Calculated properties

## HfAl5 in Cmmm, +2% uniaxial strain along [001]
r2SCAN meta-GGA results
DOS near E_F (about ±0.2 eV): 0.530 states/eV per atom
energy relative to the unstrained structure: 1.840 meV atom⁻¹
longitudinal stress in uniaxial tension (+) or compression (−): 2.037 GPa

## HgF in I4/mmm, at 4 GPa
LDA+SOC results
calculated bandgap energy: 0.9 eV

## ordered Hg0.4Cd0.6S0.8Se0.2 in R3m
DFT-LDA results
average volume per atom: 25 Å3/atom

## Au2AgIn in I-4m2
DFT (PBEsol) results
incompressibility: 128 GPa

## BaPtZnIn in R3m, -0.75% uniaxial strain along [0001]
DFT (PBEsol) results
average volume per atom: 26 Å3/atom

## Ti4CuAgAl6 in C2/m
HSE06 hybrid DFT results
average volume per atom: 16 Å3/atom

## YRu2P2 in I4/mmm, on the lattice of ScRu2P2
r2SCAN meta-GGA results
DOS near E_F (about ±0.2 eV): 0.336 states/eV per atom

## MgHfIr2 in Fm-3m
r2SCAN meta-GGA results
enthalpy of formation: -0.9 eV/atom

## NaZnSb in P63/mmc
PET-MAD-S 1.6 (machine-learned potential) results
lowest zone-center optical phonon frequency (negative if imaginary): -31.54 cm^-1

## PbTiF6 in Fm-3m
DFT (PBEsol) results
enthalpy of formation: -3.0 eV/atom

## Li3BiS4 in I-42m
HSE06 hybrid DFT results
lowest zone-center optical phonon frequency (negative if imaginary): 102.8 cm^-1

## thortveitite-type scandium pyrogermanate in C2/m, biaxially strained by -1.5% in the (100) plane
DSH+SOC results
calculated minimum direct energy gap: 8.007 eV

## InSn in P4/mmm, -1% uniaxial strain along [100]
DFT (PBEsol) results
remark: doubtful: the k-mesh, or the interpolation on it, may be too coarse
lowest zone-center optical phonon frequency (negative if imaginary): 22.94 cm^-1

## anti-Ruddlesden-Popper Na4OI2
DFT (PBEsol) results
directionally averaged long-wavelength refractive index: 1.886
birefringence (n_e − n_o): 0.001

## YbNi4Cd in F-43m, biaxially strained by -1% in the (111) plane
SevenNet-0 (machine-learned potential) results
lowest zone-center optical phonon frequency (negative if imaginary): 95.95 cm^-1

## GaGe2Sb in I-42d
HSE06 hybrid DFT results
remark: doubtful
calculated bandgap energy: 0.3 eV